First-principles data

r2SCAN meta-GGA run on NbNiRu [Amm2, No. 38] finished: states at the Fermi level = 0.76 per eV per atom